{"formula": "Mo(110) with no preadsorbed species", "case": "band of the symmetric W-F stretch of F bonded to Mo and W (one mode per cell) at the reacting site after the step WF5* → WF4* + F* (earlier: WF6 dissociates at its bond to F), 1.1 nm² per periodic cell", "xc": "r2SCAN+rVV10", "remark": "not checked against measurements; other bonds also changed, which the equation doesn't show; the product may have lower forms", "absolute IR intensity A per cell (E-field perpendicular to the surface) [km/mol]": 11}
{"formula": "H-covered Si(110) with one adatom bound to each topmost Si", "case": "etch step (*Si)(*SiH)2Si• + Br2(g) → (*Si)(*SiH)2SiBr + Br(g) (the dangling bond taking Br from Br2), A_cell = 1.25 nm²", "xc": "HSE06-D3(BJ)//r2SCAN+rVV10 with a ωB97M-V cluster correction", "remark": "not checked against measurements; without the halogen atom's spin-orbit coupling", "E_rxn (non-interacting products minus non-interacting reactants) [eV]": -1.68, "ΔE (separated reactants → adsorbed products) [eV]": -2.00}
{"formula": "gas-phase reaction MoH2Cp2 + Si(NH2)(OSiH3)3 → MoH(NHSi(OSiH3)3)Cp2 + H2", "case": "second reactant: a molecular model of an amino group on oxide; surface modeled: silicon oxynitride", "xc": "ωB97M-V//ωB97X-D3(BJ)", "remark": "not checked against measurements", "activation enthalpy at 298 K relative to the separated reactants on the singlet surface [kJ/mol]": 230.7}
{"formula": "gaseous AsH2(SiMe3)", "case": "name: (trimethylsilyl)arsine", "xc": "binary-encounter-Bethe (BEB) theory on G0W0 levels//ωB97X-D3(BJ)", "remark": "not checked against measurements", "total cross section for ionization by electron impact at 70 eV [Å²]": 18.4, "total cross section for ionization by electron impact at 100 eV [Å²]": 17.3, "total cross section for ionization by electron impact at 200 eV [Å²]": 13.1, "total cross section for ionization by electron impact at 500 eV [Å²]": 7.35, "total cross section for ionization by electron impact at 1000 eV [Å²]": 4.38}
{"formula": "zinc-blende SiGe", "sg": "F-43m", "case": "Zn substituting for Si, an ordered alloy, charge 0, spin 1, about C3v symmetry, nucleus: Ge with 1 Zn at 2.37 Å and 3 Si at 2.39 Å, 3.99 Å from the atom with the most spin", "xc": "DFT-HSE06", "remark": "probably depends on the cell's size", "atomic spin population (Voronoi partitioning) [electrons]": 0.012, "Ns↑ − Ns↓ in the atom's PAW sphere [electrons]": -0.002, "p contribution to the site's PAW-sphere spin magnetisation [electrons]": 0.007, "Nd↑ − Nd↓ in the atom's PAW sphere [electrons]": 0.004}
{"formula": "α-cristobalite SiO2(101) with 4.9 single silanols per nm²", "case": "band of the antisymmetric N-C stretch of CH3 bonded to N (mixed with the rock of CH3 bonded to N; one mode per cell) at the reacting site after the step O-Hf(C5H5)(NMe2)2* → O-HfH(C5H5)(NMe2)* + MeN=CH2 (earlier: HfCp(NMe2)3 binds at O-H and loses NMe2 as HNMe2), 1.6 nm² cell", "xc": "rev-vdW-DF2", "remark": "not checked against measurements; the product may have lower forms", "absolute IR intensity A per cell (E-field perpendicular to the surface) [km/mol]": 22}
{"formula": "baddeleyite (zirconium(IV) oxide)", "case": "interstitial C atom, net magnetization 1 μB (q = -3), 0 μB (q = -4), metastable geometry for q = -3", "xc": "HSE06 + one-dimensional multiphonon theory", "remark": "one charge is never the lowest (negative U); the same atoms are lower as another defect; the repulsion is overstated; depends on where the coupling is taken; such values missed their lab check badly, and real capture can be far faster", "electron trapping cross-section at 300 K, direct multiphonon mechanism, trap charge -3 before capture [cm²]": 2.2e-20, "electron trapping cross-section at 150 K, direct multiphonon mechanism, trap charge -3 before capture [cm²]": 4.5e-22, "electron trapping cross-section at 450 K, direct multiphonon mechanism, trap charge -3 before capture [cm²]": 1.7e-19, "electron capture coefficient Cn at 300 K by direct multiphonon capture, initial charge state -3 [cm³/s]": 1.5e-13, "local Arrhenius activation energy of the electron-capture cross-section σn at about 300 K, trap charge -3 before capture [eV]": 0.13}
{"formula": "3C-carborundum", "sg": "F-43m", "case": "Pt substituting for Si, 3C polytype, charge 0, spin 1, about Cs symmetry, nucleus: C with 4 Si at 1.88 to 1.89 Å, 4.76 Å from the atom with the most spin, mean of 4 alike, the lower in isotropic coupling's size of 2 such", "xc": "DFT-HSE06", "remark": "the ground state is unsure", "isotropic ¹³C hyperfine coupling constant [MHz]": 4.07, "¹³C anisotropic hyperfine parameter b (A∥ = a + 2b) [MHz]": 0.61, "atomic spin population (Voronoi partitioning) [electrons]": 0.010, "Ns↑ − Ns↓ in the atom's PAW sphere [electrons]": 0.001, "p contribution to the site's PAW-sphere spin magnetisation [electrons]": 0.005}
{"formula": "hydroxylated (-111) facet of m-HfO2 bearing 2.3 terminal and 2.3 bridging OH groups plus 2.3 adsorbed H2O per nm²", "case": "N atom (in C6H19HfN3; bonded to 2 C and Hf, and to Hf of the surface) of reacted Hf(NMe2)4 (split into C6H19HfN3 (with H from the slab, on Hf and O) and C2H7N (with H from the slab, with no bond to the surface)), θ = 0.76 nm⁻²", "xc": "HSE06 ΔSCF on r2SCAN+rVV10 geometries", "remark": "not checked against measurements; other products may be lower", "shift of the nitrogen 1s binding energy from that of nitrogen bonded to 2 C and one Hf in tetrakis(dimethylamino)hafnium vapour [eV]": -0.11}
{"formula": "CH3CC* on Al/Rh-terminated RhAl(110) precovered with 15.8 Al*/nm²", "case": "slab cell with a surface area of 1.01 nm²", "xc": "rev-vdW-DF2", "remark": "this method missed its lab check on clean surfaces; the surface itself rearranges", "ΔEf [CH4(g)/H2(g) reference] [eV]": 3.81, "weakening of adsorption relative to the clean surface (positive if weaker) [eV]": 0.36}
{"formula": "gallium monoarsenide", "case": "Si-vacancy pair (Si_Ga–Va_Ga), charge 0, spin 1, about C1 symmetry, nucleus: As with 3 Ga at 2.44 to 2.46 Å, 3.91 Å from the atom with the most spin", "xc": "PBEsol on HSE06 geometries", "remark": "the ground state is unsure; the isotropic part lacks core polarization; in a test radical the isotropic part was over 25% off the all-electron value", "isotropic hyperfine coupling to arsenic-75 [MHz]": 125, "⁷⁵As anisotropic hyperfine constant b (A∥ = a + 2b) [MHz]": 50.1}
{"formula": "ZrSiO4", "sg": "I41/amd", "case": "Mg on Si's site, with the pure elements as reservoirs", "xc": "rev-vdW-DF2 with HSE06 band edges", "remark": "not converged with the cell's size; not checked against measurements", "defect formation energy at mid-gap [eV]": 3.56, "defect charge state q (EF at midgap) [e]": -2}
{"formula": "OH/H-terminated AlN(10-10) (one OH on each top-layer Al, one H on each top-layer N)", "case": "Si atom (in SiH3; bonded to 3 H, and to O of the surface) of the adsorbed product of the step O-H* + SiH3(NiPr2) → O-SiH3* + HNiPr2, θ = 1.08 nm⁻²", "xc": "PBEsol ΔSCF on r2SCAN+rVV10 geometries", "remark": "not checked against measurements; the surface is metastable, as it has a lower form; the product may have lower forms", "Si 2p3/2 binding energy shift relative to Si bonded to 3 H and N in gas-phase SiH3(NiPr2) [eV]": -0.37}
{"formula": "iPrOH adsorbed on fluorinated rutile SnO2(110), with 4.7 terminal F and 4.7 bridging F per nm²", "case": "molecularly adsorbed at 0.78 per nm²", "xc": "rev-vdW-DF2//r2SCAN+rVV10", "remark": "not checked against measurements; depends on the slab's thickness", "binding energy to the surface (negative if bound) [eV]": -0.80}
{"formula": "pentatitanium trisilicide", "sg": "P63/mcm", "case": "Be hopping between interstitial positions", "xc": "DFT-r2SCAN", "magnetic moment of the beryllium atom in the minimum-energy configuration [μB]": 0.01, "ground-state relaxation volume [Å^3]": 7.2, "nearest beryllium-titanium separation in the lowest-energy state [Å]": 2.35}
{"formula": "amorphous InGaZnO4 with 6.9 OH per nm²", "case": "band of the rock of CH3 bonded to Si (mixed with the antisymmetric Si-C stretch of CH3 bonded to Si; the 3rd highest in wavenumber of 3 such; one mode per cell) at the reacting site before the step O-H* + O-SiMe2(NMe2)* → (O)2SiMe2* + HNMe2 (earlier: SiMe2(NMe2)2 binds at O-H and loses NMe2 as HNMe2), 1.2 nm² cell", "xc": "r2SCAN+rVV10", "remark": "not checked against measurements; one small patch, and a learned potential made the glass", "absolute IR intensity A per cell (E-field perpendicular to the surface) [km/mol]": 0.6}
{"formula": "SiFN(CH3)2 adsorbed on Mo/Si-terminated tetragonal MoSi2(110)", "xc": "rev-vdW-DF2", "shortest adsorbate-to-substrate N–Mo bond distance [Å]": 2.36, "shortest bond between an Si atom of the adsorbate and an Si atom of the surface [Å]": 2.29, "shortest adsorbate-to-substrate Si–Mo bond distance [Å]": 2.87, "r(C–N) within the adsorbate [Å]": 1.48, "r(N–Si) within the adsorbate [Å]": 1.82, "r(Si–F) within the adsorbate [Å]": 1.63}
{"formula": "pristine TiN (100) facet", "case": "C atom (in C6H5CoO; bonded to O and Co, and to Ti of the surface) of the adsorbed product of the step CoCp(CO)2 → Co(C5H5)(CO)* + CO*, θ = 0.86 nm⁻²", "xc": "r2SCAN ΔSCF on r2SCAN+rVV10 geometries", "remark": "its lab check passed, but had no case like this; the product may have lower forms", "C 1s binding energy (referenced to the Fermi level, calibrated to one measured line) [eV]": 285.46}
{"formula": "aqueous oxidation of the Si-Si bond of SiF-Si at a corner of a ten-atom cage cut from silicon and capped with H, as on a (111) face (a cluster model of silicon) by H2SO5", "case": "concerted oxidation pathway, 3 extra explicit waters, 1 mol L⁻¹ pre-associated etchant", "xc": "r2SCAN-D4/SMD//B3LYP-D4", "remark": "this method missed its lab check", "ΔG‡(25 °C, largest rise from reactants or any earlier minimum) [kJ/mol]": 75.2, "log10 of the per-bond transition state theory rate in s⁻¹ at 25 °C with 1 M preformed etchant complex": -0.4}
{"formula": "As2Se3 (amorphous)", "case": "reaction As-Se + HCl → As-Cl + H-Se of one molecule with one As-Se bond, single reaction site picked for a low TS: breaking bond 2.42 Å, first shell of attacked As 3 Se, first shell of leaving Se 2 As, angle at leaving atom 105°", "xc": "transition-state theory on r2SCAN+rVV10", "remark": "not checked against measurements; a learned potential made the glass; may be several orders of magnitude too high; the attacked bond doesn't fully break; no tunnelling or back reaction", "log₁₀ k (k in s⁻¹, from the reactant complex, 25 °C)": 1.7, "common logarithm of the rate per bond in s⁻¹ at sorption equilibrium with 1 bar of gas at 25 °C": 0.5}
{"formula": "copper", "sg": "Fm-3m", "case": "suspended (110)-oriented film, 1.14 nm in thickness,, 9 atomic layers thick, top surface covered by an ordered fluorine overlayer at 5.5 atoms nm⁻²", "xc": "DFT-r2SCAN", "DOS(EF) normalised by the number of atoms in the conductor [states/(eV atom)]": 0.309}
{"formula": "bare Ir(111)", "case": "F atom (in F5W; bonded to W, and to Ir of the surface; one of 2 alike) of the adsorbed product of the step WF6 → WF5* + F*, coverage 0.98 per nm²", "xc": "RPBE ΔSCF on r2SCAN+rVV10 geometries", "remark": "its lab check passed, but had no case like this; the product may have lower forms", "F 1s binding energy (referenced to the Fermi level, calibrated to one measured line) [eV]": 683.90}
{"formula": "S at the Cu(111)/Mo(110) coincidence interface", "case": "1 solute per 1.11 nm², 10:8 surface unit cell match, twist angle 5.3°, Mo strain 0.3% and -1.7%", "xc": "DFT-r2SCAN", "remark": "not checked against measurements; an idealized interface, with no sites tried inside the Mo", "minimum segregation energy over all sites, relative to a substitutional site in bulk Cu (negative if bound) [eV]": -0.73}
{"formula": "gallium mononitride", "case": "Mn-N pair (Mn_Ga–N_i), charge -1, spin 2, about Cs symmetry, nucleus: Mn with 5 N at 1.92 to 2.12 Å, part of the defect and with the most spin", "xc": "DFT-HSE06", "remark": "transition-metal guests' couplings missed their lab check; the orbital term is left out, and may be large", "⁵⁵Mn isotropic hyperfine coupling constant [MHz]": -106, "⁵⁵Mn anisotropic hyperfine coupling b (A∥ = a + 2b) [MHz]": 20.7}